DFT results

According to hybrid DFT (HSE06), Na3Ag3As2 [R-3m] has a computed electronic band gap of 0.87 eV.
According to TPSS, Li2BaNb2O7 [I4/mmm] has an electron effective mass of 0.40 m_e.
At the PET-MAD-S 1.6 (machine-learned potential) level, IrGa4Al [I4/mcm] (-3.6% biaxial strain in the (001) plane, other dimensions held) shows a strain energy per atom of 32.93 meV/atom and an avg. in-plane stress (+ = tension) of -9.708 GPa.
According to r2SCAN+rVV10, WO2 [Fm-3m] (remark: doubtful) has a DOS near EF (about ±0.2 eV) of 1.539 states/eV per atom.
According to hybrid DFT (HSE06), ordered Ba0.5Ca0.5Cu4P2 [C2/m] has a DOS near EF (about ±0.4 eV) of 0.255 states/eV per atom.
At the rev-vdW-DF2 level, NbMo2PtSe8 [P2/m] shows an E_form of -0.43 eV/atom.
According to hybrid DFT (HSE06), SrAuO2 [C2/m] (remark: doubtful: the k-points may have missed a band edge, or a crossing of bands) has a hole effective mass (harmonic mean over directions) of 1.437 m_e.
At the hybrid DFT (HSE06) level, Sn2TiGe3Se12 [P1] shows a computed minimum direct band gap of 1.854 eV.
According to DFT (r2SCAN), Cu2CdGeSe4 [P1] has an E_form of -0.40 eV/atom.
At the optB88-vdW level, Pt2Al [P63/mmc] shows a DOS near EF (about ±0.2 eV) of 0.301 states/eV per atom.
According to hybrid DFT (HSE06), NbV2CrN4 [Cmmm] (remark: doubtful: it includes the strain energy of another functional's geometry) has an E_form of -1.11 eV/atom.
At the B3PW91 level, ordered AlP0.4As0.6 [I-4m2] shows a computed electronic band gap of 2.58 eV.